[HSE06 on r2SCAN geometries] amorphous InGaZnO4 cooled from the melt at 3 K/ps, O atom (bonded to 2 In and 1 Ga at 1.85 to 2.11 Å), quenched structure 4, no defects (remark: such values missed their lab check; a learned potential made the glass): ¹⁷O quadrupole coupling C_Q (eQV_zz/h) = 5.29 MHz